First-principles data

- In2GeS (I-42d): DFT-HSE06 CBM effective mass 0.05 m0